formula, space group, system, theory, calculated band gap [eV]
Tl4I3Cl, Cm, -, HSE06, 2.54
orthorhombic strontium silver lead sulfide (SrAg2PbS4), I222, in the unit cell of SrAg2GeS4, HSE06, 0.00